Computed values

Cs2LiAu3F12 (R-3, No. 148) by r2SCAN + SOC => SOC-induced valence-band spin splitting 0.00 meV, coefficient α of the SOC-induced valence-band spin splitting 0.00 eV Å, spin-orbit-induced spin splitting in the conduction band 0.00 meV, CB spin-splitting coefficient α 0.00 eV Å
Rb2NiPd2O6 (C2/m, No. 12) by r2SCAN+U => net magnetic moment μ 0.00 μ_B/atom